Calculated properties

Compound; Space group; System; Method; Result
alpha-Al₂O₃; R-3c, #167; pair made of a native oxygen interstitial and substitutional gallium on the aluminum site, charge state +1, total spin 1/2, approximate point group C1; DD-PBE0 on HSE06 geometries; "net spin on all the Al atoms 0.00 electrons; net spin on all the Ga atoms 0.00 electrons; net spin on all the O atoms 1.01 electrons"
wurtzite AlN; -; pair made of substitutional zinc on the aluminum site and substitutional sulfur on the nitrogen site, q = +1, S = 1/2, approximate Cs symmetry; r2SCAN on HSE06 geometries; "net spin on all the Al atoms 0.00 electrons; net spin on all the N atoms 0.91 electrons; net spin on all the S atoms 0.04 electrons; net spin on all the Zn atoms 0.05 electrons"